DFT results

## InGaZnO$_4$ in the amorphous state, O atom (bonded to 1 In and 2 Ga; 3.27 Å from the defect) at interstitial H (charge -1; as a hydroxyl; nearest metals Ga at 2.6 Å, Zn at 2.6 Å, Zn at 2.7 Å, In at 3.0 Å and Ga at 3.2 Å)
LAK on r²SCAN geometries results
remark: such values missed their lab check; a learned potential made the glass; it may ionize in a larger cell; metals trap two of the electrons, and in HSE06 such forms are almost never as stable as charge +1; includes a lasting rearrangement of the glass
C_Q(¹⁷O): 4.19 MHz